DFT results

At the r²SCAN level, Zr2TaAu2 [I4/mmm] shows a mean atomic volume of 19.5 Å^3/atom.
According to PBEsol, Zr3Pt4As4 [I-42m] has a mean atomic volume of 20.4 Å^3/atom.
According to r2SCAN+rVV10, Ni₃Sb₂As₂ [#14] has a mean atomic volume of 16.9 Å^3/atom.
According to PET-MAD-S 1.6 (machine-learned potential), ordered AgGaTe₁.₅Se₀.₅ [#42] has a mean atomic volume of 29.2 Å^3/atom.
According to Stillinger-Weber (force field), ordered Zn₀.₄Cd₀.₆S₀.₂Te₀.₈ [#1] has a mean atomic volume of 29.7 Å^3/atom.
According to PBEsol, MoNi₂Si₃ [#26] has a mean atomic volume of 12.7 Å^3/atom.
According to LDA, C3N2H4I [C2/m] has a mean atomic volume of 11.5 Å^3/atom.
At the r²SCAN level, MgCu2SnSe4 [Pmn21] shows a mean atomic volume of 24.0 Å^3/atom.
At the MACE-MPA-0 (machine-learned potential) level, ordered ZnGa₁.₅Al₀.₂₅In₁.₂₅ [#12] shows a mean atomic volume of 20.5 Å^3/atom.
At the PBEsol level, Cd₃TeSe₂ [#5] shows a mean atomic volume of 26.6 Å^3/atom.
According to HSE06+D3, NbS₂Br₂ [#12] has a mean atomic volume of 24.7 Å^3/atom.
At the MACE-MPA-0 (machine-learned potential) level, AgCu4 [P4/mmm] shows a mean atomic volume of 13.3 Å^3/atom.